First-principles data

Tl8Ba (space group I4/mmm, no. 139), (021) facet by r2SCAN+rVV10 -> specific surface energy 0.52 J/m²
NaIn (space group Fd-3m), (111) surface by r2SCAN+rVV10 -> specific surface energy 0.49 J/m²
MgCu2SiS4 (space group I-42m, no. 121), (001) facet by r2SCAN+rVV10 -> specific surface energy 0.59 J/m²
Cd3Se2S (space group Cc), (101) surface by DFT-r2SCAN -> specific surface energy 0.40 J/m²
RhGdTe (space group F-43m, no. 216), (331) facet by r2SCAN+rVV10 (remark: may be polar) -> specific surface energy 1.31 J/m²
double perovskite TiZnLa2O6, (111) facet by r2SCAN+rVV10 (remark: perhaps lowered by a distortion) -> specific surface energy 1.34 J/m²
gudmundite (FeSbS), (001) facet, no spin by r2SCAN+rVV10 -> specific surface energy 1.37 J/m²
InRbTe2 (space group I4/mcm, no. 140), (301) facet by r2SCAN+rVV10 -> specific surface energy 0.36 J/m²